At the DFT (PBEsol) level, NaZrPO5 [C2/c] (+3.6% (001) biaxial strain, out-of-plane dimension fixed) shows a median energy of the optical transitions of 8.928 eV, an energy relative to the unstrained cell of 19.14 meV/atom and a mean in-plane stress, positive in tension of 6.710 GPa.

According to DFT (PBEsol), AlBiO3 [C2/m] has a median energy of the optical transitions of 6.128 eV.

At the r2SCAN meta-GGA level, Ba2SH2 [I4/mmm] (lattice parameters set to Ra2SH2 values) shows a median energy of the optical transitions of 6.053 eV.

According to DFT-LDA, HgBrI [Cmc21] has a median energy of the optical transitions of 5.046 eV.